CaF$_{2}$ (space group Fm$\bar{3}$m), point defect Be$_\text{Ca}$; r²SCAN (remark: this charge state isn't settled); distance from the Be atom to its nearest neighbour, F (charge +3) 1.55 Å; displacement of the Be atom from the lattice site (charge +3) 0.84 Å; distance from the Be atom to its nearest neighbour, F (charge +1) 1.58 Å; displacement of the Be atom from the lattice site (charge +1) 0.84 Å